DFT results

## orthorhombic ordered Hf0.5Ti0.5VO4 [Imm2], -0.8% equibiaxial strain in (001)
DFT-LDA results
net spin moment: 0.2 Bohr magnetons per atom

## orthorhombic AuScSn2O6 (gold scandium tin oxide) [Pmm2], 2.5 GPa
DFT (PBEsol) results
a-axis lattice constant: 3.963 Å
lattice parameter b: 8.372 Å
c-axis lattice parameter: 3.961 Å
ρ: 7.269 g/cm^3
average nearest-neighbor distance: 2.027 Å
shortest Au–neighbor distance in the first coordination shell: 2.091 Å

## SnTiO3 [Imma]
DFT (PBE) results
lowest q = 0 optical phonon frequency ν_opt (minus sign if imaginary): -196.6 1/cm

## tetragonal ordered SrZr0.5Ti0.5O3 [I4/m], +1.5% equibiaxial strain in (110)
rigid-ion Morse (force field) results
mean atomic volume: 13 A^3/atom